{"compound": "ZrTeS4", "space_group": "#12", "system": "sheet, 1-layer slab", "method": "MS-B86bl", "remark": "doubtful", "me* [m0]": 0.37}
{"compound": "Sb4S2SeTe3", "space_group": "#8", "system": "sheet, layer count 2", "method": "mTASK", "me* [m0]": 0.27}
{"compound": "SnTeS4", "space_group": "#31", "method": "TASK", "remark": "doubtful", "me* [m0]": 0.50}
{"compound": "Sn2SSe3", "space_group": "Pmn21", "method": "r2SCAN+rVV10", "remark": "doubtful", "me* [m0]": 0.34}
{"compound": "Os4Si3Ge", "space_group": "#146", "method": "r²SCAN", "me* [m0]": 1.57}
{"compound": "Ba2OHI", "space_group": "C2/m", "method": "OFR2", "me* [m0]": 1.32}
{"compound": "In3Ga5Al2P6As4", "space_group": "C2", "method": "optB88-vdW", "me* [m0]": 0.08}
{"compound": "Hf2ZrTiPt4S16", "space_group": "#12", "method": "rev-vdW-DF2", "me* [m0]": 0.49}